Simulation summary

## CoPt2Zn [P4mm]
DFT (PBEsol) results
min. optical phonon freq. at Γ (imag. as negative): 82.93 cm-1

## Hg2CdO3 [Cmc21]
DFT (PBEsol) results
min. optical phonon freq. at Γ (imag. as negative): 31.30 cm-1